Al3Sc in Pm-3m, V_Sc–Cl complex, relative to the defect-free crystal, Cl adjacent to 12 Al, HCl as Cl source and H2 as by-product, pure Sc as reservoir for the removed Sc
functional: PBEsol on rescaled r2SCAN geometries
remark: not checked against measurements
dissolution energy neglecting zero-point vibrations: 3.65 eV
solution energy with zero-point vibrational energy (ZPVE) evaluated at the r2SCAN level: 3.63 eV

amorphous GaZnO_x (Ga/Zn = 5/1), Zn atom (bonded to 4 O; 3.66 Å from the defect) at an O vacancy holding two H (charge 0; as two H on metals; the missing O was bonded to 3 Ga; nearest metals Ga at 1.6 Å, Ga at 2.0 Å, Ga at 2.1 Å, Ga at 3.5 Å and Ga at 3.5 Å)
functional: DFT-r2SCAN
remark: such values missed their lab check; a learned potential made the glass
QCC C_Q for Zn-67: -28.3 MHz
EFG asymmetry parameter η: 0.86

loss of H⁺ from gas-phase SiHFBr2⁺ leaving neutral SiFBr2
functional: ωB97M-V//ωB97X-D3(BJ)
remark: not checked against measurements
energy of dissociation at 0 K: 6.78 eV

W-on-Ga substitutional defect near the amorphous HfO2/amorphous InGa3Zn2O8 heterointerface, a-InGa3Zn2O8 side of interface 1, d = 1.5 Å
functional: DFT-HSE06
remark: one site in one model; one charge is only metastable; the glass itself may hold the carrier; includes a wider rearrangement of the stack; this method missed its lab check
trap energy ET − EV for the +3/+2 transition, with respect to the a-InGa3Zn2O8 valence band: 3.20 eV